Computed values

Compound & System & Functional & Remark & Result \\
\hline
rutile SnO$_{2}$, clean (110) surface & ordered monolayer of the phosphonic acid C10H6F17O3P (R-PO(OH)2 → RPO3H* + H*, R = 1H,1H,2H,2H-perfluorodecyl, H* on a surface anion) & optB88-vdW on rev-vdW-DF2 geometries & not checked against measurements; sensitive to the slab's thickness; a small difference, which magnifies errors; at one density or more, a proton has passed between the heads, so the equation gives their average form; at one density or more, protons moved, so the layer isn't quite the equation's product & energy change per molecule added on taking the packing density from 2.33 to 3.11 per nm² (negative if energy is released) -2.5 eV \\
pristine (110) facet of Cu & ordered monolayer of the amine C4H11N (R-NH2 → RNH2*, R = butyl) & BEEF-vdW on rev-vdW-DF2 geometries & not checked against measurements; a thicker slab binds a little more weakly; a small difference, which magnifies errors & energy change per molecule added on taking the packing density from 3.72 to 4.46 per nm² (negative if energy is released) -0.6 eV; energy change per molecule added on taking the packing density from 4.46 to 5.58 per nm² (negative if energy is released) -0.4 eV \\
pristine (111) facet of Al & ordered monolayer of the alkyne C14H26 (R-C≡CH → RCC* + ½ H2, R = dodecyl) & BEEF-vdW on rev-vdW-DF2 geometries & not checked against measurements; a thicker slab binds a little more weakly; a small difference, which magnifies errors & energy change per molecule added on taking the packing density from 3.63 to 4.15 per nm² (negative if energy is released) -0.9 eV; energy change per molecule added on taking the packing density from 4.15 to 4.84 per nm² (negative if energy is released) 0.1 eV \\
bare (001)-oriented monoclinic ZrO$_{2}$ surface & ordered monolayer of the amine C6H7N (R-NH2 → RNH2*, R = phenyl) & optB88-vdW on rev-vdW-DF2 geometries & not checked against measurements; the surface may rebuild to a lower form; a small difference, which magnifies errors; at one density or more, includes a rearrangement of the surface & energy change per molecule added on taking the packing density from 2.48 to 3.73 per nm² (negative if energy is released) -1.7 eV \\
pristine (111) facet of Rh & ordered monolayer of the alcohol C12H26O (R-OH → RO* + ½ H2, R = dodecyl) & optB88-vdW on rev-vdW-DF2 geometries & not checked against measurements; a small difference, which magnifies errors & energy change per molecule added on taking the packing density from 4.02 to 4.60 per nm² (negative if energy is released) -1.4 eV; energy change per molecule added on taking the packing density from 4.60 to 5.36 per nm² (negative if energy is released) -0.9 eV \\
clean RuO$_{2}$(110) surface & ordered monolayer of the phosphonic acid C4H11O3P (R-PO(OH)2 → RPO3H* + H*, R = butyl, H* on a surface anion) & rev-vdW-DF2 & not checked against measurements; r2SCAN+rVV10's magnetism here may be an artefact; a small difference, which magnifies errors; at one density or more, a proton has passed between the heads, so the equation gives their average form; at one density or more, without spin, though the layer may be magnetic & energy change per molecule added on taking the packing density from 2.55 to 3.40 per nm² (negative if energy is released) -1.6 eV \\
bare α-Al2O3(1-102) & ordered monolayer of the thiol C10H5F17S (R-SH → RS* + H*, R = 1H,1H,2H,2H-perfluorodecyl, H* on a surface anion) & r2SCAN+rVV10 on rev-vdW-DF2 geometries & not checked against measurements; a small difference, which magnifies errors & energy change per molecule added on taking the packing density from 2.05 to 2.74 per nm² (negative if energy is released) -2.1 eV; energy change per molecule added on taking the packing density from 2.74 to 3.08 per nm² (negative if energy is released) -1.0 eV \\
bare WC(0001), ending in W & ordered monolayer of the carboxylic acid C19H38O2 (R-COOH → RCOO* + ½ H2, R = octadecyl) & rev-vdW-DF2 & not checked against measurements; a small difference, which magnifies errors; at one density or more, a carboxylate has bent over, and binds through its carbon too & energy change per molecule added on taking the packing density from 3.90 to 4.55 per nm² (negative if energy is released) -3.9 eV; energy change per molecule added on taking the packing density from 4.55 to 5.47 per nm² (negative if energy is released) -3.7 eV \\